## Li2 Mg1 Mn3 O8 (R$\bar{3}$m, #166), -1.6% (0001) biaxial strain
PBE results
strain normal to the (0001) plane: 0.887 %

## Cd1 S1 Se1 Zn1 (P3m1, #156), -2.25% (0001) biaxial strain
LDA results
strain normal to the (0001) plane: 1.624 %

## Al2 C3 Zr5 (R$\bar{3}$m, #166), -4.5% (0001) biaxial strain
PBEsol results
strain normal to the (0001) plane: 2.922 %

## Cd1 Hg1 S5 Zn3 (R3m, #160), -1.6% (0001) biaxial strain
r2SCAN results
strain normal to the (0001) plane: 1.150 %

## Al1 Cu4 Ga3 O8 (P$\bar{3}$m1, #164), +1.2% (0001) biaxial strain
PBE results
strain normal to the (0001) plane: -0.466 %

## La1 Lu1 Ru6 Si4 (P6/mmm, #191), -3% (0001) biaxial strain
r2SCAN results
strain normal to the (0001) plane: 2.501 %

## Mg4 Se3 Te1 (R3m, #160), -2% (0001) biaxial strain
PBE results
strain normal to the (0001) plane: 1.519 %

## CsTiCl$_3$ (cesium titanium trichloride) (P6$_3$/mmc, #194), -1% (0001) biaxial strain
PBE results
strain normal to the (0001) plane: 0.385 %